Computed values

Cs2AuBrF8 (space group No. 71)
functional: r2SCAN
main component Vzz of the EFG tensor at Au: -14.9 ×10²¹ V/m²
Au quadrupolar asymmetry parameter ηQ: 0.32

LaO(O2) (space group No. 63)
functional: r2SCAN
one-dimensional r.m.s. amplitude of vibration of lanthanum atoms at 298 K: 0.075 Å
one-dimensional r.m.s. amplitude of vibration of oxygen atoms at 298 K: 0.106 Å